Task: estimate the r2SCAN result for Li3Sc (space group Pm-3m).
Answer: mean density of states in a window of roughly ±0.4 eV centred on E_F 1.086 states/eV per atom, G_H 7.26 GPa, E_Hill 19.69 GPa and Poisson's ratio from the Hill-averaged bulk and shear moduli 0.355

Q: What does r2SCAN give for Ti2InN (space group P63/mmc)?
A: The mean density of states in a window of roughly ±0.4 eV centred on E_F is 0.503 states/eV per atom.

Q: What does PBE give for neutral V_O (site 2 of 6) in orthorhombic NbZr3O8 (space group Pmm2, No. 25) (24-site supercell) (remark: doubtful)?
A: The mean density of states in a window of roughly ±0.4 eV centred on E_F is 0.333 states/eV per atom.

Q: What does PBEsol give for Mg substituting for In (next to 1 Au, 5 In, 3 Ni and 2 Pd) in Pd2Ni2AuIn5 (space group Pm) (20% Mg)?
A: The mean density of states in a window of roughly ±0.4 eV centred on E_F is 0.449 states/eV per atom.

Task: estimate the SCAN result for monoclinic PtPdNi2SiGe3 (space group Pm, No. 6).
Answer: mean density of states in a window of roughly ±0.4 eV centred on E_F 0.265 states/eV per atom

Q: What does r2SCAN give for trigonal ZrTaTe4 (space group P-3m1, No. 164)?
A: The mean density of states in a window of roughly ±0.4 eV centred on E_F is 0.447 states/eV per atom.

Task: estimate the LDA result for Sn_Ga (site 3 of 4) in rhombohedral Ga4PbSi (space group R3m, No. 160) (doped with 25% tin).
Answer: mean density of states in a window of roughly ±0.4 eV centred on E_F 0.447 states/eV per atom

Q: What does PBE give for Ru_Al in A15 Mo3Al (1 in every 8 substituted)?
A: The mean density of states in a window of roughly ±0.4 eV centred on E_F is 0.624 states/eV per atom.

Task: estimate the PBE+D3(BJ) result for cubic Ga4P3N (space group P-43m, No. 215) (remark: doubtful).
Answer: mean density of states in a window of roughly ±0.4 eV centred on E_F 0.036 states/eV per atom

Q: What does LDA give for orthorhombic ordered FeSe0.125S0.125Te0.75 (space group Amm2, No. 38)?
A: The mean density of states in a window of roughly ±0.4 eV centred on E_F is 0.924 states/eV per atom, the near-E_F spin polarization is -10.17 % and the largest single-site spin moment (m_max) is 1.779 μ_B.

Q: What does PBEsol give for neutral V_Si (site 2 of 4) in orthorhombic TiTaSi4 (space group Amm2, No. 38) (30-site supercell)?
A: The mean density of states in a window of roughly ±0.4 eV centred on E_F is 0.324 states/eV per atom.

Task: estimate the rev-vdW-DF2 result for the (10-10) surface plane of hexagonal WN (space group P6_3mc, No. 186) (t_film = 10.1 Å).
Answer: mean density of states in a window of roughly ±0.4 eV centred on E_F 0.610 states/eV per atom